First-principles data

Formula & Symmetry & System & Method & Remark & Result \\
\hline
TiVCN & P4mm & - & HSEsol+SOC & - & volume per atom 8.9 A^3/atom \\
Fr2Rb4I5Br & C2/m & - & r²SCAN & - & me* 0.35 m_e \\
tetragonal NaInSiO4 & I-4 & - & GGA-PBEsol & - & arithmetic mean of the Voigt and Reuss shear moduli 19.41 GPa; Hill-averaged Young's modulus 51.02 GPa; elastic tensor component C11 66.94 GPa; elastic tensor component C12 33.07 GPa; elastic tensor component C13 38.33 GPa \\
YRu & Pm-3m & - & r²SCAN & - & bulk resistivity at room temperature 5.2 uOhm cm \\
PbB2SeS3 & C2 & - & GGA-PBEsol & - & bulk modulus B0 50 GPa \\
monoclinic Sr4Mg2SbAs3 & Cm & - & r2SCAN+rVV10 & doubtful: it includes the strain energy of another functional's geometry & enthalpy of formation -1.23 eV/atom \\
trigonal Pb3Zr2HfO9 & P3m1 & - & GGA-PBEsol & - & enthalpy of formation -2.54 eV/atom \\
tetragonal BaAl2S4 (barium thioaluminate) & I422 & - & LDA & - & lowest zone-centre optic mode frequency (negative when imaginary) 44.64 1/cm \\
tetragonal LaSbO4 (lanthanum orthoantimonate) & I41/a & - & SG4 & - & harmonic mean of the directional hole effective masses 3.732 m_e; elastic tensor component C11 191.6 GPa; elastic tensor component C12 123.4 GPa; elastic tensor component C13 72.51 GPa; elastic tensor component C33 162.0 GPa \\
VIrSb & F-43m & at 2.5 GPa & GGA-PBEsol & without LO-TO splitting & top zone-centre optical mode 219 1/cm \\
In2Se5 & I4/m & - & GGA-PBEsol & - & me* 0.18 m_e \\
monoclinic RbSiH2 & C2 & - & HSE & - & calculated band gap 2.91 eV \\
cubic LiTiRhSi & F-43m & - & r²SCAN & - & calculated band gap 1.25 eV \\
full-Heusler VRu2Si & - & at a pressure of 7.5 GPa & HSE & not the ground state & volume per atom 12.4 A^3/atom \\
trigonal GaAlBAs3 & P3m1 & at a pressure of 5 GPa & GGA-PBEsol & without LO-TO splitting & top zone-centre optical mode 652 1/cm \\
CsRbBr4 & C2/m & - & GGA-PBEsol & - & volume per atom 42.3 A^3/atom \\